Simulation summary

crystal	case	theory	remark	adsorption energy, defined as E(adsorbate/surface) − E(surface) − E(free adsorbate) [eV]
adsorbed CF₃COOH on a fluorinated monoclinic HfO₂ (1̄11) surface carrying 18.3 F atoms per nm²	coverage 0.76 per nm², intact	r2SCAN+rVV10	not checked against measurements; the surface is metastable, as it has a lower form; a bond of the surface opens	-1.24